DFT-PBEsol predicts that L12 Fe<sub>3</sub>Ni in No. 221 (remark: doubtful) has an enthalpy of mixing ΔH<sub>mix</sub> with respect to pure Fm-3m nickel and Fm-3m iron of 5.818 meV per atom.